Simulation summary

Cl on O's site in amorphous In-Zn oxide (In:Zn = 1:2), at an O site originally bonded to Zn at 1.95 Å, Zn at 2.03 Å, In at 2.12 Å, In at 2.51 Å by DD-PBE0 (remark: a learned potential made the glass; not checked against measurements; one site in one model) => reaction energy ΔE for V_O (charge 0) + ½Cl2 → filled site (charge +1) with EF at the conduction band minimum (negative if favourable) -2.01 eV, reaction energy ΔE for V_O (charge +2) + ½Cl2 → filled site (charge +1) with EF at the conduction band minimum (negative if favourable) -2.28 eV
substitutional chlorine impurity (Cl_O) in an amorphous oxide of In and Zn in the atomic ratio 1:1, mean over sites by HISS (remark: a learned potential made the glass; not checked against measurements; the sites that gave a value needn't be typical) => reaction energy ΔE for V_O (charge 0) + ½Cl2 → filled site (charge +1) with EF at the conduction band minimum (negative if favourable) -2.26 eV, reaction energy ΔE for V_O (charge +2) + ½Cl2 → filled site (charge +1) with EF at the conduction band minimum (negative if favourable) -2.43 eV
substitutional nitrogen impurity (N_O) in an amorphous oxide of Ga and Zn in the atomic ratio 1:1, at an O site originally bonded to Ga at 1.92 Å, Ga at 1.96 Å, Zn at 2.00 Å, Zn at 2.21 Å by HISS (remark: a learned potential made the glass; not checked against measurements, and a related check on crystals missed; one site in one model) => reaction energy ΔE for V_O (charge 0) + ½N2 → filled site (charge -1) with EF at the conduction band minimum (negative if favourable) -1.89 eV, reaction energy ΔE for V_O (charge +2) + ½N2 → filled site (charge -1) with EF at the conduction band minimum (negative if favourable) -3.44 eV
Cl_O defect in amorphous InGaZnO4 with a low mass density of 4.75 g cm⁻³, at an O site originally bonded to Ga at 1.80 Å, Zn at 1.91 Å, Zn at 2.10 Å by HSE06 (remark: a learned potential made the glass; not checked against measurements; one site in one model) => reaction energy ΔE for V_O (charge 0) + ½Cl2 → filled site (charge +1) with EF at the conduction band minimum (negative if favourable) -2.02 eV, reaction energy ΔE for V_O (charge +2) + ½Cl2 → filled site (charge +1) with EF at the conduction band minimum (negative if favourable) -4.08 eV
N on O's site in amorphous In-Ga oxide (In:Ga = 1:5), at an O site originally bonded to Ga at 1.87 Å, Ga at 1.94 Å, In at 2.16 Å by HSE06 (relaxed in HSE06) (remark: a learned potential made the glass; not checked against measurements, and a related check on crystals missed; one site in one model) => reaction energy ΔE for V_O (charge 0) + ½N2 → filled site (charge -1) with EF at the conduction band minimum (negative if favourable) -1.07 eV, reaction energy ΔE for V_O (charge +2) + ½N2 → filled site (charge -1) with EF at the conduction band minimum (negative if favourable) -2.04 eV
substitutional nitrogen impurity (N_O) in an amorphous oxide of In and Zn in the atomic ratio 5:1, at an O site originally bonded to Zn at 2.04 Å, In at 2.27 Å, In at 2.32 Å, In at 2.43 Å, In at 2.53 Å by r²SCAN (remark: a learned potential made the glass; not checked against measurements, and a related check on crystals missed; one site in one model) => reaction energy ΔE for V_O (charge +2) + ½N2 → filled site (charge -1) with EF at the conduction band minimum (negative if favourable) 1.99 eV
O-site F dopant in amorphous InGaZnO (In/Ga/Zn = 3/2/1), at an O site originally bonded to Ga at 1.86 Å, Ga at 1.95 Å, In at 2.15 Å by r²SCAN (remark: a learned potential made the glass; not checked against measurements; one site in one model; includes a lasting rearrangement of the glass) => reaction energy ΔE for V_O (charge 0) + ½F2 → filled site (charge +1) with EF at the conduction band minimum (negative if favourable) -5.35 eV, reaction energy ΔE for V_O (charge +2) + ½F2 → filled site (charge +1) with EF at the conduction band minimum (negative if favourable) -4.48 eV
F on O's site in amorphous In-Ga-Zn oxide (In:Ga:Zn = 1:3:2), at an O site originally bonded to Ga at 1.79 Å, Zn at 1.94 Å, Zn at 2.10 Å, In at 2.41 Å by DD-PBE0 (remark: a learned potential made the glass; not checked against measurements; one site in one model) => reaction energy ΔE for V_O (charge 0) + ½F2 → filled site (charge +1) with EF at the conduction band minimum (negative if favourable) -3.04 eV, reaction energy ΔE for V_O (charge +2) + ½F2 → filled site (charge +1) with EF at the conduction band minimum (negative if favourable) -5.62 eV
substitutional chlorine impurity (Cl_O) in an amorphous oxide of In and Zn in the atomic ratio 1:3, at an O site originally bonded to Zn at 1.98 Å, Zn at 2.03 Å, Zn at 2.04 Å, In at 2.06 Å by HISS (remark: a learned potential made the glass; not checked against measurements; one site in one model) => reaction energy ΔE for V_O (charge 0) + ½Cl2 → filled site (charge +1) with EF at the conduction band minimum (negative if favourable) -1.45 eV, reaction energy ΔE for V_O (charge +2) + ½Cl2 → filled site (charge +1) with EF at the conduction band minimum (negative if favourable) -1.38 eV
substitutional fluorine impurity (F_O) in an amorphous oxide of In and Ga in the atomic ratio 3:1, mean over 4 sites with 3 In + 1 Ga around the replaced O by HSE06 (remark: a learned potential made the glass; not checked against measurements) => reaction energy ΔE for V_O (charge +2) + ½F2 → filled site (charge +1) with EF at the conduction band minimum (negative if favourable) -3.93 eV
O-site N dopant in amorphous InGaZnO (In/Ga/Zn = 4/2/3), at an O site originally bonded to Ga at 1.85 Å, In at 2.09 Å, In at 2.14 Å by r²SCAN (remark: a learned potential made the glass; not checked against measurements, and a related check on crystals missed; one site in one model; includes a lasting rearrangement of the glass) => reaction energy ΔE for V_O (charge 0) + ½N2 → filled site (charge -1) with EF at the conduction band minimum (negative if favourable) 0.56 eV, reaction energy ΔE for V_O (charge +2) + ½N2 → filled site (charge -1) with EF at the conduction band minimum (negative if favourable) 1.17 eV
O-site F dopant in amorphous InGaZnO (In/Ga/Zn = 1/1/2), at an O site originally bonded to Zn at 1.97 Å, Zn at 2.07 Å, In at 2.13 Å, In at 2.29 Å by HISS (remark: a learned potential made the glass; not checked against measurements; one site in one model) => reaction energy ΔE for V_O (charge 0) + ½F2 → filled site (charge +1) with EF at the conduction band minimum (negative if favourable) -4.43 eV, reaction energy ΔE for V_O (charge +2) + ½F2 → filled site (charge +1) with EF at the conduction band minimum (negative if favourable) -6.00 eV